First-principles data

mBEEF gives the (110) Al3Sc2La surface (P4/mmm, tetragonal) (thickness t = 7.3 Å) (remark: doubtful: it includes the strain energy of another functional's geometry) an E_surf of 1.14 J/m².
DFT (r2SCAN) gives a Cs_Rb center (5-fold site) in Rb2SiS3 (C2/m, monoclinic) (substitution level 1/12) an a of 13.39 angstrom, a b lattice parameter of 6.920 angstrom, a cell length c of 9.674 angstrom, a mean dopant–neighbour distance over the 5 closest atoms of 3.545 angstrom and a ΔV_atom/V_atom of 1.006 %.
DFT (r2SCAN) predicts that N substituting for O (site 4 of 7) in Na2ZrGe2O7 (P-1) (1 in 14) has a substitution energy E_sub of 5.00 eV.
DFT (r2SCAN) predicts that a neutral V_In center (6-fold site) in In5MgSe8 (I-4m2, tetragonal) (supercell of 28 atoms) has an electronic DOS in a window of about ±0.4 eV centered on the Fermi energy of 0.415 states/eV per atom.
HSE06+D3(BJ) gives an ultrathin sheet of NiSe (R-3m, rhombohedral) (thickness of 4 layers) a workfunction of 5.01 eV.
hybrid DFT (HSE06) predicts that Al4Ga3P2As5 (I-4m2, tetragonal) has a calculated largest energy gap near the Fermi level of 2.068 eV and a calculated ε(lowest unoccupied) − ε(highest occupied) of 2.068 eV.
DFT (PBEsol) predicts that the (10-10) RhHfAs surface (P-62m, hexagonal) (thickness t = 17.2 Å) has an E_surf of 2.13 J/m².
DFT (PBEsol) predicts that MgZn4SeTe4 (Cm) has an average electron effective mass of 0.11 m0.
PET-OMat-S (machine-learned potential) gives Y4SiPTeSe (P2/m) a compression modulus of 68 GPa.
DFT (PBEsol) predicts that NbTa3Sc4O16 (C2, monoclinic) has a calculated bandgap of 3.39 eV.
DFT (LDA) gives a neutral Al_Ni center in AlNi2V (P4/mmm, tetragonal) (supercell of 32 atoms) an electronic DOS in a window of about ±0.4 eV centered on the Fermi energy of 0.879 states/eV per atom.
r²SCAN+SOC gives InCuSc (P31m, trigonal) an electronic DOS in a window of about ±0.4 eV centered on the Fermi energy of 0.434 states/eV per atom.
DFT (r2SCAN) predicts that CdK2GeSe4 (I-42m, tetragonal) has a volume of 27.8 Å^3/atom.
WC gives the (11-20) NbAlC2 surface (R-3m, rhombohedral) (thickness t = 7.8 Å) (remark: doubtful: it includes the strain energy of another functional's geometry) an E_surf of 3.04 J/m².
DFT (PBEsol) gives AgNa4I5 (R-3m, rhombohedral) a formation enthalpy of -1.19 eV per atom.
DFT (PBEsol) gives the (100) surface of Ca2CdSbBi (Cmc21) (7.0 Å film) an E_surf of 0.82 J/m².